Computed values

formula & system & method & remark & height of the mobile cation above the layer's middle [Å] \\
\hline
CuBiP$_{2}$S$_{6}$ (monolayer, CuInP$_{2}$S$_{6}$-type) & relaxed from a polar start, dipole pointing up & LDA & the same calculation in r2SCAN+rVV10 missed its lab check; another form is lower than the polar one & 1.350 \\
CuInP$_{2}$Se$_{6}$ (monolayer, CuInP$_{2}$S$_{6}$-type) & at +2% biaxial strain, relaxed from a polar start, dipole pointing up & r²SCAN & the same calculation in r2SCAN+rVV10 missed its lab check & 1.337 \\